Simulation summary

When Ni$_{3}$PdZr$_{2}$HfSb$_{4}$ in Pm (fixed HfZr$_{2}$PdNi$_{3}$As$_{4}$ cell) is calculated with r2SCAN, the mean nearest-neighbour distance is 2.486 Å and the avg. 1NN shell distance (Sb site) is 2.645 Å.
We ran r2SCAN on Ag3CuS2 in I41/a (+1.6% biaxial strain in the (001) plane, other dimensions held) and found that its mean nearest-neighbour distance is 2.339 Å, its shortest Ag–neighbor distance in the first coordination shell is 2.434 Å and its maximum first-shell bond length around silver is 2.865 Å.
When Sn$_{3}$Ti$_{3}$Ta$_{2}$Zr in Amm2 (fixed Hf$_{2}$ZrTi$_{3}$Sn$_{3}$ cell) is calculated with r2SCAN, the mean nearest-neighbour distance is 2.809 Å and the mean distance between the tantalum site and the 11 closest atoms is 3.111 Å.
When Ni$_{7}$Hf in P$\bar{6}$m2 ([1$\bar{1}$00]–[0001] shear strain: +3.6%) is calculated with PBEsol, the mean nearest-neighbour distance is 2.445 Å, the shortest Ni–neighbor distance in the first coordination shell is 2.393 Å and the maximum first-shell bond length around nickel is 2.683 Å.
When GaCoRuMn in R3m (fixed MnRuIrGa cell) is calculated with PBEsol (remark: doubtful), the mean nearest-neighbour distance is 2.552 Å and the mean distance between the cobalt site and the 8 closest atoms is 2.580 Å.
We ran r2SCAN on Cu$_{7}$Ir in P4/mmm ([100]–[001] shear strain: +1.8%) and found that its mean nearest-neighbour distance is 2.517 Å, its shortest Ir–neighbor distance in the first coordination shell is 2.572 Å and its maximum first-shell bond length around iridium is 2.613 Å.
We ran r2SCAN on GaMnPt$_{2}$ in Fm$\bar{3}$m (fixed Ni$_{2}$MnGa cell) and found that its mean nearest-neighbour distance is 2.499 Å and its mean distance between the platinum site and the 8 closest atoms is 2.499 Å.
We ran PBEsol on vanadium monotelluride (VTe) in Cmcm (fixed VSe cell) and found that its mean nearest-neighbour distance is 2.561 Å and its mean distance between the tellurium site and the 6 closest atoms is 2.564 Å.
When SnGe$_{3}$Se$_{2}$Te$_{2}$ in Pm ([010]–[001] shear strain: +2.25%) is calculated with rev-vdW-DF2, the mean nearest-neighbour distance is 2.700 Å, the shortest Ge–neighbor distance in the first coordination shell is 2.575 Å and the maximum first-shell bond length around germanium is 3.290 Å.
We ran r2SCAN+D3(BJ) on V2Pt3S6Se4 in P3m1 (on the lattice of Nb2Pt3S6Se4) and found that its mean nearest-neighbour distance is 2.440 Å and its mean distance between the vanadium site and the 6 closest atoms is 2.473 Å.
When Al$_{2}$In$_{2}$NP$_{3}$ in P3m1 (fixed Ga$_{2}$Al$_{2}$NP$_{3}$ cell) is calculated with r2SCAN, the mean nearest-neighbour distance is 2.228 Å.
We ran HSE06+D3 on beta-InSe in P63/mmc (+1.12% shear strain between [11-20] and [1-100]) and found that its mean nearest-neighbour distance is 2.636 Å, its shortest In–neighbor distance in the first coordination shell is 2.636 Å and its maximum first-shell bond length around indium is 2.789 Å.
We ran PBEsol on ZnZrF6 in P-31c (on the lattice of ZnTiF6) and found that its mean nearest-neighbour distance is 2.001 Å and its mean distance between the zirconium site and the 6 closest atoms is 2.002 Å.
When AgSbS2 in Pnma (+1% biaxial strain in the (010) plane, other dimensions held) is calculated with HSE06, the mean nearest-neighbour distance is 2.498 Å, the shortest Ag–neighbor distance in the first coordination shell is 2.578 Å and the maximum first-shell bond length around silver is 2.616 Å.
We ran r2SCAN on NiCoRu$_{6}$Mo$_{4}$ in Cm (+1.5% strain along [001], no Poisson relaxation) and found that its mean nearest-neighbour distance is 2.625 Å, its shortest Ru–neighbor distance in the first coordination shell is 2.548 Å and its maximum first-shell bond length around ruthenium is 2.762 Å.
When CdAg$_{2}$Cl$_{4}$ in C2/m (fixed K$_{2}$CdCl$_{4}$ cell) is calculated with PBEsol, the mean nearest-neighbour distance is 2.593 Å and the mean distance between the silver site and the 7 closest atoms is 2.784 Å.
We ran r2SCAN on rhombohedral perovskite NiLaO$_{3}$ (+2.4% strain along [1$\bar{1}$00], no Poisson relaxation) and found that its mean nearest-neighbour distance is 2.047 Å, its shortest Ni–neighbor distance in the first coordination shell is 1.935 Å and its maximum first-shell bond length around nickel is 1.952 Å.
We ran PBEsol on CoIrTi$_{4}$ in P4/mmm ([100]–[001] shear strain: +2.4%) and found that its mean nearest-neighbour distance is 2.585 Å, its shortest Ti–neighbor distance in the first coordination shell is 2.532 Å and its maximum first-shell bond length around titanium is 3.325 Å.
When Sn5Se4Te in I4/mmm (on the lattice of Pb5Se4Te) is calculated with r2SCAN, the mean nearest-neighbour distance is 2.962 Å and the mean distance between the tin site and the 6 closest atoms is 3.129 Å.
We ran r2SCAN on Nb4Co3Ni3Cu2 in Pm (on the lattice of Nb4Co3Ni3Al2) and found that its mean nearest-neighbour distance is 2.487 Å and its mean distance between the copper site and the 6 closest atoms is 2.391 Å.
When CdPbSeTe in P4/nmm (on the lattice of CdHgSeTe) is calculated with r2SCAN, the mean nearest-neighbour distance is 2.821 Å and the mean distance between the lead site and the 6 closest atoms is 3.137 Å.
We ran r2SCAN+D3(BJ) on HfBr$_{2}$I$_{2}$ in Cmmm (fixed PtBr$_{2}$I$_{2}$ cell) and found that its mean nearest-neighbour distance is 2.631 Å and its mean distance between the hafnium site and the 6 closest atoms is 2.725 Å.
We ran r2SCAN on MoP in P63/mmc (+2% biaxial strain in the (0001) plane, other dimensions held) and found that its mean nearest-neighbour distance is 2.485 Å, its shortest Mo–neighbor distance in the first coordination shell is 2.485 Å and its maximum first-shell bond length around molybdenum is 2.485 Å.
We ran r2SCAN on BaVSbO6 in P312 (on the lattice of BaTaSbO6) and found that its mean nearest-neighbour distance is 2.022 Å and its mean distance between the vanadium site and the 6 closest atoms is 1.914 Å.
When W$_{4}$Nb$_{5}$ in I4/mmm (biaxially strained by -1.5% in the (001) plane, cell otherwise fixed) is calculated with r2SCAN, the mean nearest-neighbour distance is 2.750 Å, the shortest Nb–neighbor distance in the first coordination shell is 2.753 Å and the maximum first-shell bond length around niobium is 3.275 Å.
When AgLuO$_{2}$ in P6$_{3}$/mmc ([0001]–[1$\bar{1}$00] shear strain: +3.38%) is calculated with HSE06, the mean nearest-neighbour distance is 2.111 Å, the shortest Lu–neighbor distance in the first coordination shell is 2.243 Å and the maximum first-shell bond length around lutetium is 2.244 Å.
When C$_{3}$H$_{12}$AlN in R3m (fixed C$_{3}$H$_{12}$GaN cell) is calculated with HSE06+D3, the mean nearest-neighbour distance is 1.233 Å and the mean distance between the aluminum site and the 3 closest atoms is 1.600 Å.
We ran rev-vdW-DF2 on NbTa$_{2}$S$_{6}$ in P$\bar{3}$1m (fixed Ta$_{2}$CrS$_{6}$ cell) and found that its mean nearest-neighbour distance is 2.471 Å and its mean distance between the niobium site and the 6 closest atoms is 2.482 Å.
We ran r2SCAN on Sb$_{6}$TeSe$_{3}$ in Pm (biaxially strained by +3.6% in the (100) plane, cell otherwise fixed) and found that its mean nearest-neighbour distance is 2.889 Å, its shortest Se–neighbor distance in the first coordination shell is 2.754 Å and its maximum first-shell bond length around selenium is 4.018 Å.
We ran r2SCAN on Zn$_{2}$Ag$_{3}$Nb in P4/mmm (fixed NbPd$_{3}$Zn$_{2}$ cell) and found that its mean nearest-neighbour distance is 2.663 Å and its mean distance between the silver site and the 12 closest atoms is 2.758 Å.
When Y$_{2}$C$_{3}$N$_{6}$ in C2/m (biaxially strained by +2.4% in the (001) plane, cell otherwise fixed) is calculated with r2SCAN, the mean nearest-neighbour distance is 1.433 Å, the shortest C–neighbor distance in the first coordination shell is 1.215 Å and the maximum first-shell bond length around carbon is 1.245 Å.
We ran r2SCAN on Y2NiAl4Ge2 in I4/mmm (-3.6% biaxial strain in the (110) plane, other dimensions held) and found that its mean nearest-neighbour distance is 2.550 Å, its shortest Al–neighbor distance in the first coordination shell is 2.389 Å and its maximum first-shell bond length around aluminum is 3.000 Å.